{"formula": "baddeleyite-type NOTa(001) surface", "case": "5.1 Å thin film", "xc": "SevenNet-0 (machine-learned potential)", "surface energy [J/m2]": 1.3}
{"formula": "AlGa3In4N8", "sg": "P3m1", "case": "Zn_In defect (site 2 of 4), 1 out of 12", "xc": "LDA", "remark": "doubtful: it includes the strain energy of another functional's geometry", "substitution energy [eV]": 0.7}
{"formula": "AgCuSn", "sg": "I4/mmm", "xc": "PBE", "bulk modulus [GPa]": 69}
{"formula": "Mo2S3Te", "sg": "Cm", "case": "two-dimensional crystal, 1L nanosheet", "xc": "HSE06@PBE", "calculated band gap [eV]": 2.0}
{"formula": "D023 ZrAl3", "sg": "I4/mmm", "case": "Zn substituting for Al (site 2 of 3), 3.33% Zn", "xc": "PBEsol", "density of states within about 0.4 eV of the Fermi level [states/eV per atom]": 0.278}
{"formula": "BaSi(100) surface", "sg": "Cmcm", "case": "9.9 Å thin film", "xc": "SCAN", "work function [eV]": 2.8}
{"formula": "Ni3PtSi4Ti4", "sg": "Pm", "case": "neutral Vac_Si defect (site 1 of 4), relative to the pure elements, supercell of 24 atoms", "xc": "LDA", "remark": "doubtful: it includes the strain energy of another functional's geometry", "defect formation energy [eV]": 4.4}
{"formula": "AlGa2N3", "sg": "Imm2", "case": "(100) surface, 4.7 Å film", "xc": "PBEsol", "surface energy [J/m2]": 2.2}
{"formula": "S3SeW2", "sg": "Cm", "case": "two-dimensional crystal, 3-layer slab", "xc": "PBE+D3(BJ)", "remark": "doubtful", "mean electron mass [m_e]": 0.50}
{"formula": "N2NbTa", "sg": "P-6m2", "xc": "PBE", "shear modulus (Hill average) [GPa]": 228.2, "Young's modulus (Hill average) [GPa]": 555.3, "elastic constant C11 [GPa]": 603.1, "elastic constant C12 [GPa]": 201.9, "elastic constant C13 [GPa]": 138.3, "elastic constant C33 [GPa]": 786.0}
{"formula": "2H-AlP(10-10) surface", "case": "6.6 Å thin film", "xc": "HSE06@PBE", "calculated smallest direct gap [eV]": 2.974, "experimental value": "bulk AlP (zincblende, F-43m): smallest direct gap = 3.62 eV (300 K, excitonic gap, photoluminescence)"}
{"formula": "BiGeSb3Se7", "sg": "P3m1", "case": "neutral Vac_Se defect (site 5 of 7), relative to the pure elements, supercell of 36 atoms", "xc": "PET-OMat-S (machine-learned potential)", "remark": "doubtful: it includes the strain energy of another functional's geometry", "defect formation energy [eV]": 1.5}
{"formula": "GaInPSb(11-20) surface", "sg": "R3m", "case": "8.6 Å thin film", "xc": "MACE-MPA-0 (machine-learned potential)", "surface energy [J/m2]": 0.3}
{"formula": "C54-Si2Ti(001) surface", "case": "4.3 Å thin film", "xc": "LDA", "remark": "doubtful: it includes the strain energy of another functional's geometry", "surface energy [J/m2]": 2.2}
{"formula": "orthorhombic C2Cr3", "case": "P_C defect (7-fold site), 12.5% P doping", "xc": "PBE", "density of states within about 0.4 eV of the Fermi level [states/eV per atom]": 0.774}
{"formula": "WMoSSe3", "sg": "Cm", "case": "sheet, 2 layers", "xc": "r2SCAN+D3(BJ)", "hole mass (harmonic mean over directions) [m_e]": 1.317}
{"formula": "Nb6AlSiC4", "sg": "P-6m2", "case": "Cl substituting for C (site 2 of 2), 1 in 16", "xc": "r2SCAN", "density of states within about 0.4 eV of the Fermi level [states/eV per atom]": 0.386}
{"formula": "AlC2InTi4", "sg": "P-6m2", "case": "neutral Ti_In defect, biaxially strained by -1.5% in the (0001) plane, supercell of 32 atoms, pure-element chemical potentials", "xc": "PBEsol", "defect formation energy [eV]": 1.0}
{"formula": "AlGa2InO6", "sg": "R3", "case": "neutral Vac_In defect, relative to the pure elements, supercell of 40 atoms", "xc": "MACE-MPA-0 (machine-learned potential)", "defect formation energy [eV]": 7.4}
{"formula": "CILa", "sg": "C2/m", "case": "two-dimensional crystal, 1L nanosheet", "xc": "PBE+D3(BJ)", "energy of formation [eV/atom]": -1.1}
{"formula": "ReSe4W", "sg": "Cm", "case": "two-dimensional crystal, 3-layer slab", "xc": "r2SCAN", "calculated band gap [eV]": 0.0}
{"formula": "ISbSe", "sg": "Pnma", "xc": "PBE+D3", "energy of formation [eV/atom]": -0.5, "experimental value": "formation enthalpy = -22.3 kcal/mol (vapour pressure measurement)"}
{"formula": "CoMnS2", "sg": "R-3m", "xc": "MACE-MPA-0 (machine-learned potential)", "volume [Å³/atom]": 15}
{"formula": "NiPdSi2(001) surface", "sg": "P21", "case": "4.6 Å thin film", "xc": "r2SCAN", "density of states within about 0.2 eV of the Fermi level [states/eV per atom]": 0.363}
{"formula": "Li4NH", "sg": "I41/a", "case": "C substituting for N, 1 in 10", "xc": "PBEsol", "net spin moment of the cell [μB]": 1, "largest spin moment on one atom [μB]": 0.434}
{"formula": "CuPt-ordered AsGa2Sb", "case": "neutral As_i defect, cell size N_atoms = 28", "xc": "PBEsol", "largest shift of a host atom [Å]": 0.859}
{"formula": "alpha-SnO", "sg": "P4/nmm", "xc": "r2SCAN+rVV10", "lattice constant a [Å]": 3.800, "lattice constant c [Å]": 4.753, "density [g/cm³]": 6.519, "mean distance to the nearest neighbour [Å]": 2.221, "mean spacing of the layers [Å]": 4.753, "experimental value": "a = 3.802, c = 4.836 Å (tetragonal), density = 6.45 g/cm³ (tetragonal, 298 K)"}
{"formula": "matlockite-type SrFBr", "sg": "P4/nmm", "case": "S substituting for Br, 1 in 8", "xc": "PBEsol", "calculated widest gap near the Fermi level [eV]": 3.931, "calculated gap between filled and empty levels [eV]": 0.454}
{"formula": "C3NbTa2", "sg": "P-3m1", "xc": "PBE", "energy of formation [eV/atom]": -0.6}
{"formula": "AlCuNb2", "sg": "Pmmm", "case": "Zn_Cu defect, doped with 25% zinc and biaxially strained by +1% in the (001) plane (tetragonal {100})", "xc": "optB88-vdW", "density of states within about 0.4 eV of the Fermi level [states/eV per atom]": 0.603}
{"formula": "Sn3Ge3N8", "sg": "R-3m", "case": "neutral N interstitial, 28-atom cell", "xc": "PBE", "remark": "doubtful: the moment doesn't fit the electron count, so bands are partly filled on this k-mesh", "net spin moment of the cell [μB]": 0.716, "largest spin moment on one atom [μB]": 0.165}
{"formula": "Al2B3P5", "sg": "Cm", "xc": "PBEsol", "calculated smallest direct gap [eV]": 0.635}